- TiCu on 3C-SiC(001): DFT (r2SCAN) areal energy density of the interface 0.45 J/m²
- tetragonal AgYTe2 (101) deposited on tetragonal BaMoO4 (101): r2SCAN+rVV10 with HSE06 band edges valence band lineup (AgYTe2 measured from BaMoO4) 2.69 eV, conduction band lineup (AgYTe2 measured from BaMoO4) -1.40 eV